barium zinc manganese fluoride (BaZnMnF6) in P312, trigonal, (10-10) surface plane, outermost layer 2 F, subsurface Zn, from the bulk band edges
functional: HSE06 hybrid DFT
ionization potential: 6.88 eV

yttrium cobalt oxide (YCo3O6) in C2/m, monoclinic, (010) surface plane, outermost layer CoO2, subsurface YCoO2, from the bulk band edges
functional: r2SCAN+U
ionization potential: 6.58 eV

CoSi3P3 in P21, (100) surface, ending in P over 2 Si, from the bulk band edges
functional: r2SCAN meta-GGA
ionization potential: 5.67 eV

Cu2InAlSe4 in I-4, (101) surface, ending in Se over In, Se and Al, from the bulk band edges
functional: r2SCAN meta-GGA
ionization potential: 5.25 eV